Simulation summary

Crystal, System, Theory, Remark, Result
interstitial O near the interface of amorphous Al2O3 on bixbyite In2O3(001), "7.5 Å into the bixbyite In2O3 from interface 1, bonded to 1 In + 2 O at charge +2, bonded to 4 In at charge -2", DFT-HSE06, one site in one model, "net spin magnetic moment in charge state +1 1 μB; nearest-neighbour distance of the O atom (O–O), q = +1 1.309 Å; IAO charge of the O atom, charge state +1 -0.15 e; maximum Hirshfeld spin moment on a single atom (O), charge state +1 0.53 μB"
an O vacancy with 2 N in place of 2 O beside it near the interface of monoclinic HfO2(001) on amorphous SiO2, 0.2 Å into the monoclinic HfO2 from interface 1, DFT-HSE06, one site in one model; the defect moves or rebonds away from this site, net spin magnetic moment in charge state 0 0.00 μB